With HSE06 hybrid DFT, we obtain for nitrogen at the oxygen position in ordered Hf0.5Zr0.5O2 in #7 (polar orthorhombic phase, Hf and Zr in alternate (001) planes, charge 0, spin 1/2, on the O site with 2 Hf and 1 Zr at a mean 2.11 Å, about C1 symmetry, nucleus: O with 2 Hf at 2.13 to 2.26 Å and 2 Zr at 2.13 to 2.28 Å, 2.84 Å from the atom with the most spin) (remark: this charge is never the stable one) a smallest-magnitude principal value of the ¹⁷O hyperfine tensor of -3.05 MHz, a ¹⁷O A-tensor eigenvalue of intermediate magnitude of -3.11 MHz, a ¹⁷O A-tensor eigenvalue of largest magnitude of -14.6 MHz and a core spin-polarisation contribution to A_iso(¹⁷O) of 2.92 MHz. Calculations on the gas-phase dissociation (SiH2O)3⁺ → H5O3Si3⁺ (SMILES O1[SiH]O[SiH2]O[SiH2]1) + H (parent molecule: cyclotrisiloxane) with ωB97M-V//ωB97X-D3(BJ) (remark: not checked against measurements) yield a D(0 K) of 0.19 eV. With scalar-relativistic CCSD(T), we obtain for an isolated system of one neutral niobium atom and one neutral tin atom (lowest electronic state found, relative to the separated-atom limit) (remark: not checked against measurements) an interaction energy at a separation of 1.8 Å of 7.872 eV, an interaction energy at a separation of 2 Å of 1.784 eV, an interaction energy at a separation of 2.2 Å of -0.766 eV and an interaction energy at a separation of 2.4 Å of -1.661 eV. With RPBE on rescaled rev-vdW-DF2 geometries, we obtain for the As_Ir defect 0.3 Å beneath the Al/Ir-terminated (110) surface of IrAl (As moves off-site on relaxation) (remark: the same calculation in rev-vdW-DF2 missed its lab check on pure metals) a substitution energy E_sub with AsH3 gas minus 3/2 H2 as the As reservoir and solid Ir as the Ir reservoir of 0.48 eV and a segregation energy E_seg with respect to the same type of site at a depth of 4.4 Å (negative if this site is favoured) of -2.65 eV.